{"compound": "tetragonal Y2NBi", "space_group": "#129", "method": "DFT (LDA)", "remark": "doubtful: it includes the strain energy of another functional's geometry", "E_form [eV atom⁻¹]": -1.50}